When a C atom (in C6H14NSi; bonded to H, N and 2 C; one of 2 alike) of reacted SiH3(NiPr2) (split into C6H14NSi (on Ru) and 3 × H (on Ru)) on bare Ru(0001) (coverage 0.99 per nm²) is calculated with r2SCAN on r2SCAN+rVV10 geometries (remark: other products may be lower), the Bader atomic charge q(C) in the electronic ground state is 0.40 e.
We ran r²SCAN on the H(i)–C(i) pair in 4H-SiC (4H polytype, charge -1, C1 symmetry, local vibrational mode: the 7th highest of 7 found about its light atoms, in a phonon gap) (remark: its lab check passed, but had no case like this; further local modes may be missing) and found that its harmonic wavenumber ν̃ is 679 cm-1 and its ω_harm (¹²C → ¹³C at the defect's C) is 676 cm-1.
We ran detailed balance with unit sticking on rev-vdW-DF2 on TiI3 adsorbed on Si-terminated C54-TiSi2(111) (remark: this method missed its lab check on binding energies) and found that its base-10 logarithm of the desorption rate constant in s⁻¹ at 200 °C is -12.6, its base-10 logarithm of the desorption rate constant in s⁻¹ at 300 °C is -7.4 and its base-10 logarithm of the desorption rate constant in s⁻¹ at 400 °C is -3.7.
When the protolytic elimination of HCl from SiCl(CH3)3 + N2H4 to form Si(CH3)3(NHNH2) in the gas phase is calculated with transition-state theory with Eckart tunneling on PBE0-D3(BJ)//ωB97X-D3(BJ) (remark: the same calculation in ωB97M-V missed its lab check on rates), the log10 k at 100 °C (high-pressure limit, k in cm³ molecule⁻¹ s⁻¹) is -24.6, the log10 k at 200 °C (high-pressure limit, k in cm³ molecule⁻¹ s⁻¹) is -22.5, the log10 k at 300 °C (high-pressure limit, k in cm³ molecule⁻¹ s⁻¹) is -21.1 and the log10 k at 400 °C (high-pressure limit, k in cm³ molecule⁻¹ s⁻¹) is -20.1.
We ran RPBE//r2SCAN+rVV10 on the etch step (*O)SiF3 + H2O(g) → *OH + SiF3(OH)(g) (H2O breaking the last Si-O back bond; once the site has reacted with 2 HF) on OH-terminated a-SiO2, 4.1 OH/nm² (at a site where one Si atom starts bonded to F at 1.56, F at 1.57, F at 1.57, O at 1.60 Å, 1.45 nm² cell) (remark: r2SCAN+rVV10 missed its lab check on barriers; one patch of a glass that a learned potential made; one site of one small amorphous model; the surface is metastable, as it has a lower form) and found that its barrier height measured from the adsorbed state is 1.16 eV, its TS energy relative to separated reactants is 1.14 eV and its E_TS − E_products(ads) is 1.15 eV.
We ran GGA-PBEsol on a ruthenium adatom on zinc (0001) (remark: the same calculation in r2SCAN+rVV10 missed its lab check on barriers; the adatom is partly embedded, or the surface buckles under it) and found that its activation energy for adatom hopping along the easiest direction is 0.803 eV.
We ran DFT-LDA on a periodic stack of TiO2 and ZrO2 (001) layers sharing one rutile lattice (1 and 3 cation planes in turn, stress-free, space group Cmmm, the ideal rutile cell's axes a ≤ b, single domain at 0 K and fixed strain) (remark: the same calculation in r2SCAN+rVV10 missed its lab check; undoped rutile TiO2 comes out much too soft) and found that its lowest principal static dielectric constant is 58.1, its intermediate principal static dielectric constant is 60.0 and its largest eigenvalue of the static dielectric tensor is 68.7.
We ran ωB97X-D3(BJ) on the transition state of the gas-phase abstraction Ru(EtCp)2 + OH → Ru(cyclo[C(CH2CH2)CHCHCHCH])(EtCp) + H2O (doublet path) and found that its modulus of the imaginary frequency ω‡ is 964 cm-1, its internuclear distance R(C–O) of the additional bond between the two reactant fragments is 2.52 Å, its Mayer bond order (MBO) of the additional C–O bond linking the reactants is 0.12, its q_Hirshfeld (first reactant fragment) is 0.14 e and its sum of atomic spin populations over the first reactant is 0.39.
We ran RPBE on r2SCAN geometries on Mg substituting for Ni at the (110) antiphase boundary in NiAl (Pm-3m, No. 221) (with a shift of 1/2[1-11], after sliding sideways from the ideal structure) (remark: not checked against measurements) and found that its E_seg at the site nearest the fault plane, negative for binding is -0.391 eV.
When Si(Sb) in cubic AlSb (charge -1, no free-carrier scattering, 1e20 defects/cm³) is calculated with r2SCAN + T-matrix and Boltzmann transport (remark: this method missed its lab check on dopants that give free carriers; the defect's scattering is probably a little low), the κ_L (300 K, defect IFC perturbation only) is 55.2 W/mK.
We ran HSE06 on r2SCAN geometries on Sb on N's site at the coherent twin boundary on (111) in BN (F-43m) (a rotation twin, charge 0) (remark: not checked against measurements) and found that its E_seg at the site nearest the fault plane, negative for binding is -0.291 eV.
We ran r2SCAN+rVV10 on one Sn atom on a free-standing trigonal-prismatic (1H) WSe2 monolayer missing two adjacent Se atoms from its upper face (at the transition state for passing through) and found that its energy cost of deforming the sheet is 7.38 eV.
When rock-salt YAs (Fm-3m, No. 225) (r2SCAN structure) is calculated with r2SCAN + SOC + Boltzmann transport with a constant relaxation time (remark: the same calculation in r2SCAN missed its lab check on Hall coefficients for a constant mean free path; the mean Hall coefficient's sign depends on the scattering that is assumed), the low-field Hall coefficient R_0 at T = 295 K is -30.0 ×10⁻¹⁰ m³/C.
We ran DLPNO-CCSD(T)/CBS//B3LYP-D4 plus ωB97M-V/SMD solvation on the Si(GeH3)(OH)2-GeH3 + HO2⁻ reaction in aqueous solution (Si–Ge bond oxidation, SiGe cluster model) (3 further explicit waters, etchant at 1 mol/L, multistep oxidation) (remark: this method missed its lab check; ωB97M-V's barriers for Ge and SiGe are far above those from measured etch rates) and found that its ΔG‡ at 25 °C (maximum rise in G from the reactants or any prior minimum) is 40.8 kJ/mol and its lg(k/s⁻¹) per bond from Eyring theory at 25 °C and c(etchant) = 1 mol/L is 5.6.
We ran PBE0-D3(BJ)//ωB97X-D3(BJ) on dissociative electron attachment to gas-phase GeF3Br yielding Br⁻ and GeF3 (remark: not checked against measurements) and found that its E_th (thermochemical, 0 K) is 0.10 eV.
We ran r2SCAN+rVV10 on the reaction Ge2H6(g) + H* → GeH3* + GeH4(g) (exchange with a surface group; the molecule's Ge atom gives one of its own H atoms to the leaving group, and takes the surface's) at a surface Ge atom next to Ge on H-covered Si(001)-2×1 (2.36 nm² cell) and found that its ΔZPE‡ (transition state minus adsorbed state) is -0.10 eV, its difference in zero-point energy between the transition state and the separated reactants is -0.07 eV, its ΔZPE_ads before reaction is 0.03 eV and its zero-point energy correction to the reaction energy from the separated reactants to the separated products is -0.02 eV.